Calculated properties

When a single Co adatom on Ru(0001) with Ag in a quarter of its top layer is calculated with DFT-PBEsol (remark: the added element's arrangement is assumed), the minimum adatom–Ru distance at the TS of the lowest-barrier hop is 2.19 Å, the Δz from the clean surface's topmost atom, at the saddle point of the hop with the lowest activation energy is 1.58 Å, the net atomic charge from Bader analysis at the saddle of the easiest hop is 0.21 e and the Hirshfeld spin moment (absolute value) of the diffusing adatom at the top of the lowest hopping barrier is 1.99 μB.